Computed values

Calculations on brittle cleavage along a (0001) sheet of Zn solutes occupying Ru lattice sites in Ru (space group #194) (1 Zn per 4 primitive in-plane unit cells (planar density 3.95 × 10¹⁴ cm⁻²), electrically neutral cell, fracture plane between layers initially 2.13 Å apart) with DFT (r2SCAN) (remark: r2SCAN probably overstates the clean faces' magnetism) yield an energy per unit area to pull the two half-crystals rigidly apart by 0.25 Å of 0.423 J m-2, an energy per unit area to pull the two half-crystals rigidly apart by 0.45 Å of 1.038 J m-2, an energy per unit area to pull the two half-crystals rigidly apart by 0.55 Å of 1.379 J m-2, an energy per unit area to pull the two half-crystals rigidly apart by 0.65 Å of 1.718 J m-2, an energy per unit area to pull the two half-crystals rigidly apart by 0.9 Å of 2.512 J m-2 and an energy per unit area to pull the two half-crystals rigidly apart by 1.4 Å of 3.702 J m-2.